- CrKCs2Br6(110) slab (Fm-3m), 15.7 Å film: r²SCAN+rVV10 (remark: doubtful: it includes the strain energy of another functional's geometry) E_surf 0.25 J/m^2
- Hf5C4N (C2/m), (100) surface, 4.7 Å film: PBEsol density of states within about 0.2 eV of the Fermi energy 0.892 states/eV per atom
- HgNaCsF6(11-20) slab (P312), 5.9 Å film: HSE06 theoretical minimum direct band gap 0.187 eV
- delta-Pd2Al3 (P-3m1), (11-20) surface, 6.3 Å film: HSE06 WF 4.59 eV